Crystal	Space group	Method	Remark	Result
orthorhombic SnSi3	Pmmn	DFT-PBEsol	-	lowest optical phonon at the zone centre (negative if imaginary) 67.76 cm⁻¹
orthorhombic In3As2Sb	Cmc21	DFT-PBEsol	-	bulk modulus 50 GPa
tetragonal Ti3Zn2Ge	P4/mmm	DFT-HSE06	-	computed band gap 0.00 eV
tetragonal Ca2Sc2O5	P4/mmm	rigid-ion Morse (force field)	doubtful: the cell is unstable against strain in DFT	bulk modulus 135 GPa
VPb2Br6	C2/m	DFT (LDA)	-	largest spin moment on one atom 2.522 μB
Cd3Zn3SeOTe4	Cm	MACE-MPA-0 (machine-learned potential)	-	volume 28.6 Å³/atom
CsLiCdO2	P3m1	DFT-PBEsol	-	volume 16.5 Å³/atom
tetragonal Al5P4Sb	I-4m2	DFT-r2SCAN	doubtful	mean electron mass 0.36 m_e
tetragonal YAlO2S	P4mm	DFT-HSE06	-	computed band gap 4.68 eV
ZnScAlSSe3	P1	SevenNet-l3i5 (machine-learned potential)	-	shear modulus (Hill average) 12.30 GPa; Young's modulus (Hill average) 32.26 GPa; Poisson's ratio (Hill average) 0.312; longitudinal speed of sound in a polycrystal 3.514 km/s; transverse speed of sound in a polycrystal 1.837 km/s; elastic Debye temperature 205.3 K
orthorhombic NaBiZr2O6	Imm2	sX-LDA	-	computed smallest direct gap 4.229 eV
hexagonal LaRu	P63/mmc	rSCAN	doubtful	density of states within about 0.2 eV of the Fermi level 0.481 states/eV per atom